oxygen vacancy (V_O) close to the interface between amorphous Y2O3 and amorphous SiO2, 1.3 Å into the amorphous Y2O3 from interface 1, total charge 0, reaction: among the atoms of the O vacancy + H2, a step that breaks Y-O, Y-H, Y-O and Y-H and forms Y-H, Y-O, Y-H and Y-H by RPBE (remark: one path at one site in one model; a more direct path may be much lower; an end point may not be fully relaxed; more than one step, with one saddle converged; not checked against measurements) → Ea,fwd 1.05 eV
near-interface Si dangling bond with two O and one Si back-bonds at SiO2 on Si(111), 1.4 Å into the amorphous SiO2 from interface 1, total charge +1, reaction: Si-H + H in a bond of the channel → bare Si + H2 by HISS (remark: one path at one site in one model; the reactants have a lower arrangement; the same calculation in HSE06 missed its lab check) → Ea,fwd 1.47 eV, reaction energy ΔEr (EFS − EIS) 0.24 eV
a Si dangling bond (backed by three C) near the interface of nitrided SiO2 on the polar faces of 4H-SiC, 0.7 Å into the 4H-SiC from interface 1, the Si face, (0001), of 4H-SiC against nitrided SiO2, total charge 0, reaction: Si-F + H2O → Si-OH + HF by HSE06 (remark: one path at one site in one model; an end point may not be fully relaxed; the path dips below its start; not checked against measurements) → Ea,fwd 1.19 eV, reaction energy ΔEr (EFS − EIS) -0.35 eV
regular Si-Si bond near the SiO2/Si0.75Ge0.25(001) interface with Si0.75Ge0.25 strained to Si, 1.5 Å into the Si0.75Ge0.25 from interface 1, total charge +1, reaction: Si-H-Si → Si-Si + H on a nearby anion by r2SCAN (remark: one path at one site in one model; not checked against measurements) → Ea,fwd 1.87 eV, activation energy for the reverse reaction, Ea,r 1.52 eV, reaction energy ΔEr (EFS − EIS) 0.35 eV